orthorhombic Tl3FeI5 (space group Pmma, no. 51) was studied in r²SCAN+U+rVV10, where its ρ_calc equals 6.51 g/cm^3 and its energy relative to competing phases equals 33 meV atom⁻¹.
MnPtSi (space group P-62m) was studied in DFT (r2SCAN), where its V/N equals 14 Å³/atom.